Computed values

When an In atom (bonded to 6 O; 3.99 Å from the defect) at an O vacancy holding one H (charge +1; as H on metal; the missing O was bonded to 1 In and 2 Ga; nearest metals Ga at 1.6 Å, Ga at 2.0 Å, In at 2.5 Å, Ga at 3.3 Å and Ga at 3.6 Å) in a-InGaO (In:Ga = 1:5) is calculated with DFT (r2SCAN) (remark: such values missed their lab check, which had only other elements; a learned potential made the glass; the sign means little, as η is near 1), the quadrupole coupling constant C_Q of ¹¹⁵In is 186 MHz and the EFG asymmetry parameter η is 0.94.

When a shorted capacitor of polar (Pca21) Hf0.5Zr0.5O2 (111) between Pt(111) electrodes (6 cation planes thick, ordered alloy, fcc Pt strained to fit the film, abrupt single-domain model, polarization counted from cubic fluorite, with Al in place of all the outermost cations and 1/2 O removed for each outermost cation at its top interface, polarized away from the top interface, planes counted from the interface that the polarization points away from) is calculated with r²SCAN+rVV10 (remark: not checked against measurements; an electrode reconstructed), the mean QTAIM charge of the cations in cation plane 1 is 2.46 e, the mean QTAIM charge of the cations in cation plane 2 is 2.67 e, the mean QTAIM charge of the cations in cation plane 3 is 2.67 e, the mean QTAIM charge of the cations in cation plane 4 is 2.67 e, the mean QTAIM charge of the cations in cation plane 5 is 2.67 e and the mean QTAIM charge of the cations in cation plane 6 is 2.58 e.

We ran r²SCAN with semicore states on an In atom (bonded to 5 O at 2.04 to 2.23 Å) (the lower in coupling of 2 such) in amorphous In-Zn oxide (In:Zn = 5:1) (defect-free, quenched sample 5) (remark: such values missed their lab check, which had only other elements; a learned potential made the glass) and found that its quadrupole coupling constant C_Q of ¹¹⁵In is 74 MHz.

When CaO (space group Fm-3m) (in tension along [111], other stresses relaxed) is calculated with DFT (PBEsol), the σ_true at 15% tensile strain is 29.6 GPa and the σ_true at 17.5% tensile strain is 34.1 GPa.

When a Ga atom (bonded to 4 O at 1.82 to 1.91 Å) (the lower in coupling of 2 such) in a-GaZnO (Ga:Zn = 5:1) (defect-free, melt-quenched sample 3) is calculated with LAK on r²SCAN geometries (remark: such values missed their lab check; a learned potential made the glass), the ⁷¹Ga C_Q is 17.5 MHz.

When tin incorporated on the yttrium sublattice in bixbyite yttrium oxide (charge -2, spin 1/2, on the Y site with 6 O at a mean 2.28 Å, about C3 symmetry, nucleus: O with 4 Y at 2.26 to 2.32 Å, 4.64 Å from the atom with the most spin, mean of 3 alike) is calculated with r²SCAN on HSE06 geometries (remark: this charge is never the stable one), the ¹⁷O NQCC is -0.88 MHz and the spin density integrated over the atom's Voronoi cell is 0.002 electrons.

When gold diffusion by exchange with a vacancy in titanium monosilicide (space group Pnma) (substituting for Si, with an Si vacancy partner, cell setting b < c < a) is calculated with PBEsol on r²SCAN geometries (remark: not checked against measurements; activation energies built on it missed their lab check), the Em along [100] is 3.04 eV, the upper bound on the migration barrier for three-dimensional diffusion is 3.16 eV and the E_saddle,max (solute hops) − E_min (solute–vacancy pair) is 2.58 eV.

We ran rev-vdW-DF2 on the band of the antisymmetric C-H stretch of CH3 bonded to Si (2 modes per cell) at the reacting site before the step SiMe3* → SiMe2* + Me* (earlier: SiMe3(NMe2) dissociates at its bond to NMe2) on uncovered (0001) face of ruthenium (lateral cell size 1.0 nm²) and found that its ⟨d⟩ of the stretching bonds is 1.102 angstrom.

When H2 adsorbed on Ir(111) precovered with 2.5 Me-amd per nm² (1.61 nm² cell, Me-amd: N,N'-dimethylacetamidinate) is calculated with RPBE//rev-vdW-DF2 (remark: the same calculation in rev-vdW-DF2 missed its lab check on clean surfaces), the binding energy to the surface (negative if bound) is 0.05 eV.

We ran hybrid DFT (HSE06) on B on Se's site in GeAsSe (space group Pnna) (remark: a charge may not be stable) and found that its zero-phonon line for hole capture in charge state 0 is 1.19 eV, its E_rel (h⁺ capture at q = 0) is 1.02 eV and its classical energy barrier for hole capture by multiphonon emission at charge 0 is 0.01 eV.

When a surface Hf atom (bonded to 3 O and 2 F, and to F of the adsorbate; 3.4 Å below the adsorbate-free surface's top heavy atom) beside reacted NF3 (split into NO (with O from the slab, with no bond to the surface) and 3 × F (on Hf)) on amorphous HfO2 with 6.7 F per nm² (coverage 0.84 per nm²) is calculated with r²SCAN on r²SCAN+rVV10 geometries (remark: one small patch, and a learned potential made the glass; the surface is metastable, as it has a lower form; other products may be lower), the Q_Bader of Hf (ground state) is 2.67 e and the net Bader charge of the core-ionized hafnium atom, core-hole charge included is 2.83 e.

When a Si dangling bond with C, C, N back bonds plus an extra O, near the interface of nitrided SiO2 and 4H-SiC(11-20) (depth 0.7 Å in 4H-SiC, interface 2) is calculated with DFT (r2SCAN) (remark: one site in one model; shallow levels aren't counted; a lower structure may be missing), the most stable defect charge state at the valence-band edge of 4H-SiC is 0.00 e and the thermodynamically stable charge state with the Fermi level at the 4H-SiC CBM is -1 e.